First-principles data

Task: estimate the r2SCAN meta-GGA result for the (100) facet of Fe$_{11}$Si [Cmmm, no. 65] (top layer Fe$_{11}$Si, then Fe$_{11}$Si).
Answer: WF 4.80 eV

Task: estimate the r2SCAN meta-GGA result for the (110) facet of Ru$_4$Al$_3$B$_2$ [P4/mmm, no. 123] (top layer B, then RuAl$_2$).
Answer: WF 4.93 eV

Q: What does r2SCAN meta-GGA give for the (110) facet of BiCu$_3$S$_4$ [I$\bar{4}$2m, no. 121] (top layer S, then 2 Cu)?
A: The WF is 5.60 eV.

Q: What does r2SCAN meta-GGA give for the (110) surface of FePd5 [Cmmm] (ending in half a plane of Fe over Pd)?
A: The WF is 4.49 eV.